Calculated properties

According to HSE12, a (11-20) slab of Cu1 Ir1 S2 (about 14 Å thick (on the ordered crystal's own axes)) has an ionization potential of 5.92 eV.
According to DFT (PBEsol), the (010) facet of Al5 As1 P4 (Cm) (5.8 Å film) has an ionization potential of 5.55 eV.
At the r2SCAN+rVV10 level, the (010) facet of Al2 In1 N4 Sc1 (C2/m) (6.1 Å film) shows an ionization potential of 4.42 eV.
At the HSE06 hybrid DFT level, the (11-20) facet of La1 O6 Ru1 Sb1 (P312) (7.9 Å film) shows an ionization potential of 6.35 eV.
According to LAK, a two-dimensional crystal of Bi1 Si1 Te3 has an ionization potential of 5.46 eV.
According to r2SCAN+D3(BJ), the (11-20) facet of Be1 Se2 Te1 Zn2 (P3m1) (8.0 Å film) has an ionization potential of 5.85 eV.
According to r2SCAN meta-GGA, the (010) facet of Cd3 Te5 Zn2 (Cm) (8.9 Å film) has an ionization potential of 5.52 eV.
According to HISS, the (110) facet of As2 B1 K3 (C2/c) (12.6 Å film) has an ionization potential of 3.32 eV.
At the HSE06 hybrid DFT level, the (001) facet of O4 Ra2 Zr1 (I4/mmm) (13.8 Å film) shows an ionization potential of 4.22 eV.
At the rev-vdW-DF2 level, the (11-20) facet of Hg1 Pb2 Sr4 (R-3m) (8.5 Å film) shows an ionization potential of 3.18 eV.
At the r2SCAN meta-GGA level, the (110) facet of Hf1 S3 Se1 Sn1 (Imm2) (15.6 Å film) shows an ionization potential of 6.31 eV.
According to DFT (PBEsol), the (10-10) surface of CsBr (P63/mmc) (12.9 Å film) has an ionization potential of 4.75 eV. When CsBr (Pm-3m) is measured, the ionisation energy is 7.29 eV (photoelectric threshold).
According to HSE06 hybrid DFT, the (11-20) facet of alpha-Ga2O3 (R-3c) (10.0 Å film) has an ionization potential of 8.20 eV.
According to HSEsol, the (010) facet of Ag2 Cu2 O6 Te1 (C2/m) (13.2 Å film) (remark: not the ground state; doubtful: this k-mesh is coarse for a metal) has an ionization potential of 6.06 eV.
According to DFT-LDA, a sheet of monoclinic GaTe (C2/m) (1 layer) has an ionization potential of 5.01 eV. When GaTe (C2/m) is measured, the ionisation energy is 4.95 eV.
According to r2SCAN+D3(BJ), the (100) facet of As1 Ga1 In2 Sb2 (I-4m2) (6.6 Å film) has an ionization potential of 4.77 eV.
At the DFT-LDA level, the (11-20) facet of As1 Cu1 Sr1 (P63/mmc) (8.4 Å film) shows an ionization potential of 3.66 eV.
At the r2SCAN meta-GGA level, the (11-20) facet of F6 Ra1 Sn1 (R-3) (7.6 Å film) shows an ionization potential of 9.75 eV.
At the SCAN+rVV10 level, the (10-10) facet of Cd1 O3 Sr2 (P-3m1) (9.2 Å film) shows an ionization potential of 4.27 eV.
According to GAM, the (100) facet of Hg1 P2 (Pna21) (9.8 Å film) has an ionization potential of 4.74 eV.
At the r2SCAN+rVV10 level, the (0001) facet of Mg1 Ni1 O3 (R-3) (9.0 Å film) shows an ionization potential of 8.10 eV.
According to DFT (PBEsol), the (110) surface of In2Te (C2/m) (8.2 Å film) has an ionization potential of 4.49 eV.
According to r2SCAN meta-GGA, a (110) slab of F6 Sr1 Ti1 (about 9 Å thick (on the ordered crystal's own axes)) has an ionization potential of 8.40 eV.
At the r2SCAN meta-GGA level, the (010) facet of N2 O1 Ti2 (Cmc21) (6.0 Å film) shows an ionization potential of 5.03 eV.
According to HSE06 hybrid DFT, the (001) surface of LaSbO4 (I41/a) (5.8 Å film) has an ionization potential of 8.13 eV.
At the r2SCAN+rVV10 level, the (010) facet of Mg1 O3 V1 (Cmcm) (10.1 Å film) shows an ionization potential of 5.20 eV.
At the DFT (PBEsol) level, the Na_Li defect in a sheet of I6 Li2 Pd1 (1 in 8) shows an ionization potential of 6.08 eV.
According to HSE06 hybrid DFT, the (010) surface of BeCdSe2 (Pmc21) (7.0 Å film) has an ionization potential of 6.01 eV.
At the r2SCAN meta-GGA level, the (100) surface of tetragonal BaO2 (I4/mmm) (20.8 Å film) shows an ionization potential of 3.62 eV.
According to DFT-LDA, a (010) slab of Au1 Se3 Sr1 Y1 (about 8 Å thick (on the ordered crystal's own axes)) has an ionization potential of 5.78 eV.
At the TM level, the (11-20) surface of MgHgTe2 (P3m1) (6.9 Å film) shows an ionization potential of 5.42 eV.
At the DFT (PBEsol) level, the (11-20) facet of Cd3 Mg2 Te5 (R3m) (6.9 Å film) shows an ionization potential of 5.43 eV.